First-principles data

| Crystal | Space group | Method | Lowest optical phonon frequency at Γ (imaginary shown as negative) [cm⁻¹] |
|---|---|---|---|
| monoclinic CaI₄In₂ | C2/m, no. 12 | r2SCAN meta-GGA | 28.65 |